Compound	Method	Static dielectric constant
stannite-type Cu₂CdSiTe₄	r²SCANh	11